Simulation summary

We ran r²SCAN on an alpha-yttrium trialuminide(10-10) slab (top layer Y, then Al) and found that its surface formation energy is 1.14 J/m^2. We ran r²SCAN+rVV10 with HSE06 band edges on a sulfur-on-arsenic substitution (S_As) in monoclinic silicon arsenide (Wyckoff 4i, at 0.04 0 0.32 in direct coordinates) and found that its charge-state transition level (+/−) referenced to the VBM is 1.03 eV and its charge-state transition level (+/−) under the CBM is 0.49 eV. When arsenic at an interstitial site (As_i) in α-silicon nitride is calculated with HSE06 (remark: further charges may be stable), the charge-state transition level (3+/2+) referenced to the VBM is 0.66 eV, the charge-state transition level (3+/2+) under the CBM is 5.47 eV, the charge-state transition level (2+/+) referenced to the VBM is 1.98 eV, the charge-state transition level (2+/+) under the CBM is 4.16 eV, the charge-state transition level (+/0) referenced to the VBM is 2.70 eV and the charge-state transition level (+/0) under the CBM is 3.43 eV. We ran r²SCAN with HSE06 band edges on a cadmium-site vacancy (V_Cd) in CdZn2S3 [Cc, no. 9] (growth conditions giving the lowest defect formation energy) and found that its energy of formation for net charge +4 with the electron chemical potential at the VBM is 1.71 eV, its energy of formation for net charge +2 with the electron chemical potential at the VBM is 1.55 eV, its energy of formation for net charge +1 with the electron chemical potential at the VBM is 2.85 eV, its energy of formation for net charge 0 with the electron chemical potential at the VBM is 2.63 eV, its energy of formation for net charge -1 with the electron chemical potential at the VBM is 3.22 eV and its energy of formation for net charge -2 with the electron chemical potential at the VBM is 4.48 eV. When a dilute Fe solute in SrAl4 [I4/mmm] is calculated with r²SCAN (remark: it replaces Al; with a chemical potential of -0.2 eV for the replaced atom), the solution energy referenced to the solute's elemental chemical potential is 0.28 eV. When a spinel zinc manganite(101) slab (top layer a half-occupied layer of Mn, then Zn) is calculated with r²SCAN+U, the sphere-integrated magnetic moment of the topmost manganese atoms is 3.88 μB. When a neutral gallium-site vacancy (V_Ga) in Mo2GaC MAX phase (Ga-rich regime) is calculated with r²SCAN, the formation energy before relaxation is 1.84 eV and the Δμ_tot is 0.0 μB. We ran HSE06 on the hydrogen-vacancy pair (H_i–V_O) in monoclinic gallium oxide (remark: the atom fills the vacancy; at or just beyond a band edge in HSE06) and found that its charge-state transition level (+/−) referenced to the VBM is 4.29 eV and its charge-state transition level (+/−) under the CBM is -0.11 eV. When a TiTa5C4(001) slab [C2/m, no. 12] (top layer a half-occupied layer of Ta, then Ta and C) is calculated with r²SCAN, the Δz of surface Ta (positive away from the slab center) is -0.19 Å. We ran r²SCAN on a neutral selenium-site vacancy (V_Se) in LaCuOSe (lanthanum copper oxyselenide) [P4/nmm, no. 129] (Se-rich regime) and found that its formation energy E_f is 2.85 eV. When SrRhGe [P4/nmm, no. 129] is calculated with r²SCAN+rVV10, the overall nucleus-to-nucleus thickness of the 2D sheet is 5.15 Å, the single-layer strain on separation from the parent crystal is 0.0 %, the layer-to-layer distance in the crystal is 8.59 Å and the nearest atom-pair distance across the interlayer gap is 4.42 Å. When the (11-20) surface of CdAl4P4Se [R3m] (ending in CdAl4P4Se over CdAl4P4Se) is calculated with r²SCAN, the Δz of surface P (positive away from the slab center) is 0.10 Å, the Δz of surface Se (positive away from the slab center) is 0.59 Å and the Δz of surface Cd (positive away from the slab center) is -0.07 Å. We ran r²SCAN+rVV10 with HSE06 band edges on a tellurium-site vacancy (V_Te) in CaAgSbTe3 [P21/m, no. 11] (2e site, x = 0.74, y = 0.25, z = 0.99, in the growth limit that most favours the defect) (remark: further charges may be stable) and found that its energy of defect formation with the Fermi level at the gap centre is 1.62 eV. We ran HSE06 on the nitrogen-boron pair (N_Si–B_Si) in Si (silicon) and found that its charge-state transition level (0/−) referenced to the VBM is 0.97 eV and its charge-state transition level (0/−) under the CBM is 0.17 eV. We ran r²SCAN with HSE06 band edges on an aluminum-on-zinc substitution (Al_Zn) in ZnRhF5 [C2/c, no. 15] (remark: further charges may be stable) and found that its zero-phonon energy for hole capture at a centre of charge 0 is 1.98 eV, its lattice relaxation energy for hole capture by the 0 charge state is 0.86 eV, its avg. phonon energy (h⁺ capture at q = 0) is 42 meV, its HR factor S, lower limit (h⁺ capture, charge state 0) is 20.3, its classical NMP hole-capture barrier (initial charge state 0) is 0.37 eV and its free-to-bound emission peak (radiative hole capture, initial q = 0) is 1.12 eV. We ran r²SCAN with HSE06 band edges on Al on Mg's site in Mg2TiO4 [P4122] (site 4a at 0 0.25 0) (remark: further charges may be stable) and found that its 300 K emission peak width (FWHM) for capture of a VBM hole by the 0 charge state is 0.68 eV. We ran HSE06 on vacancy-mediated oxygen self-diffusion in rhombohedral lanthanum aluminate (2+ charge state) (remark: not checked against measurements) and found that its single-hop diffusion barrier at the second-shortest hop distance of 2.70 Å is 0.64 eV. When the (0001) surface of Ba2H3Br [P-3m1] (ending in half a plane of Br over Ba, from the bulk band edges) is calculated with r²SCAN, the ionization potential is 4.97 eV. We ran DD-RSH-CAM on a sulfur antisite on the antimony site (S_Sb) in Sb2S3 (antimony trisulfide) [C2/m, no. 12] (Wyckoff 4i, at 0.13 0 0.49 in direct coordinates) and found that its charge-state transition level (+/−) referenced to the VBM is 0.75 eV and its charge-state transition level (+/−) under the CBM is 1.00 eV. When a magnesium-site vacancy (V_Mg) in Mg6ZrO8 [Fm-3m, no. 225] is calculated with r²SCAN with HSE06 band edges (remark: The perfect crystal gains by a distortion that a defect or a carrier set off in another calculation, so it is probably unstable at 0 K, and these numbers are for the undistorted form), the E_ZPL (electron capture, initial charge -1) is 4.59 eV, the lattice relaxation energy for electron capture by the -1 charge state is 1.34 eV, the avg. phonon energy (e⁻ capture at q = -1) is 61 meV, the lower bound on the Huang–Rhys factor S for electron capture in charge state -1 is 21.8, the classical NMP barrier (e⁻ capture, initial charge state -1) is 1.97 eV and the peak emission energy Eem for electron capture at charge -1 (if radiative) is 3.25 eV. We ran r²SCAN on a Sc2Mn3Ru(20-1) slab [C2/m, no. 12] (top layer Mn2Ru, then Sc) and found that its WF is 4.18 eV. When a ZrTeSeS(10-1) slab [P21/m, no. 11] (top layer Te, then S) is calculated with r²SCAN+rVV10, the Δz of surface Te (positive away from the slab center) is 0.41 Å. We ran r²SCAN+rVV10 with HSE06 band edges on the tellurium self-interstitial (Te_i) in HgCd7Te8 [F-43m, no. 216] and found that its emission bandwidth at 300 K for electron capture by a center of charge +1 is 0.21 eV. We ran r²SCAN with HSE06 band edges on a nickel-on-gallium substitution (Ni_Ga) in Ga2SiSe [I-42d, no. 122] (remark: further charges may be stable) and found that its emission bandwidth at 300 K for electron capture by a center of charge 0 is 0.22 eV. When Sr2Zn2As3 [C2/m, no. 12] is calculated with r²SCAN, the nearest-neighbour spacing d(As–As) is 2.50 Å, the shortest Zn–As bond length is 2.53 Å and the shortest Sr–As bond length is 3.09 Å. When an AgCuZrTe3(40-1) slab [C2/m, no. 12] (top layer Te, then Cu and Te) is calculated with r²SCAN+rVV10, the surface formation energy is 0.35 J/m^2. We ran HSE06 on Cl on S's site next to W on Mo's site in 2H-MoS2 [P63/mmc] and found that its complex binding energy (EF at the VBM, energy released on pairing) is -0.05 eV, its complex binding energy (EF at midgap, energy released on pairing) is -0.05 eV, its complex binding energy (EF at the CBM, energy released on pairing) is -0.07 eV and its complex binding energy (neutral pair from neutral constituents, energy released on pairing) is -0.07 eV. When a Na2UTeO7(110) slab [Ama2, no. 40] (top layer O, then O and O) is calculated with r²SCAN, the Δz of surface O (positive away from the slab center) is 0.00 Å. When a Ba2ZnS3(100) slab [Pnma, no. 62] (top layer Ba, then S (out of ZnS), a half-occupied layer of Ba, S, Zn (out of ZnS) and S) is calculated with r²SCAN+rVV10, the Δz of surface Ba (positive away from the slab center) is -0.21 Å. We ran RPA+ on r²SCAN's orbitals on V_Ti-mediated Y_Ti diffusion in rutile titanium dioxide (5- charge state) (remark: The guest and the vacancy have formal charges of one sign, so they may repel, and be kept together only by the definition; this method missed its lab check) and found that its migration energy along the [0 0 1] direction is 2.19 eV. When the (110) surface of alpha-NiMoO4 [C2/m] (ending in 2 O over NiO) is calculated with r²SCAN+U, the sphere-integrated magnetic moment of the topmost nickel atoms is 1.69 μB. We ran r²SCAN on Ag2CdGeS4 [Pmn21, no. 31] and found that its E_form is -0.45 eV atom⁻¹.